Q: What does DFT (LDA) give for Ni substituting for Cu in Sc4ZrCu in P4/mmm (1 in 4)?
A: The average DOS within approximately ±0.4 eV of the Fermi level is 1.381 states/eV per atom.